Computed values

HfBiTe [R-3m], sheet, 1 layer by optB88-vdW → theoretical bandgap 0.00 eV